Crystal & Case & Functional & Remark & Log10 of the net rate per site in s⁻¹, ignoring competing reactions (150 °C) & Log10 of the net rate per site in s⁻¹, ignoring competing reactions (250 °C) & Log10 of the net rate per site in s⁻¹, ignoring competing reactions (350 °C) & Log10 of the net rate per site in s⁻¹, ignoring competing reactions (450 °C) \\
\hline
amorphous SiO2 with 4.1 OH/nm² & reaction APTES → C9H22NO3Si* + H* (by N-H scission, opening one of the surface's Si-O bonds; APTES = (3-aminopropyl)triethoxysilane), 10 Pa gas pressure, 1.45 nm² cell & transition-state theory on optB88-vdW//r²SCAN+rVV10 & r2SCAN+rVV10 missed its lab check on sticking probabilities; a lower path may exist; one patch of a glass that a learned potential made; the product can fall back, so it assumes a further step that takes 1 s; the slab has a lower form; with estimated vibrations & -6.7 & -5.5 & -6.5 & -8.0 \\